{"formula": "NbCoNi2Al4", "sg": "P4/mmm", "xc": "PET-OMat-S (machine-learned potential)", "elastic stiffness coefficient c44 [GPa]": 100.1, "Poisson's ratio from the Hill-averaged bulk and shear moduli": 0.299, "longitudinal sound velocity v_l (polycrystalline) [km s⁻¹]": 6.381, "isotropic aggregate V_S [km s⁻¹]": 3.417, "Debye temperature derived from elastic moduli [K]": 478.9}